InGa2P3 (space group No. 44), (010) surface, 5.9 Å thin film by PBE -> EA 5.12 eV
LiNbO3-type lithium metatantalate, (11-20) surface, 10.4 Å thin film by WC -> EA 3.27 eV
ordered Sn0.5Si0.5O2 (space group No. 31), (100) surface, 8.9 Å thin film by PBEsol -> EA 5.89 eV
barium monotelluride, slab cut parallel to the (110) plane, ~10 Å thick, outermost Ba replaced by Pb by revTPSS -> EA 4.44 eV
WSSe (space group P-3m1), sheet, 1 layer by PBE+D3(BJ) (remark: doubtful) -> EA 3.98 eV
fluorite CdF2 (space group Fm-3m), (110) surface, 3.9 Å film by PBEsol -> EA 4.78 eV [lab value: CdF2 (fluorite, Fm-3m): electron affinity = 4 eV (single crystal, photoemission yield)]
9R-zinc monosulfide, (11-20) surface, 3.7 Å thin film by HSE06+D3(BJ) -> EA 2.59 eV [lab value: ZnS (zincblende, F-43m): electron affinity = 3.9 eV]
α-quartz GeO2 (space group P3221), (0001) surface, 7.6 Å film by PBEsol -> EA 5.46 eV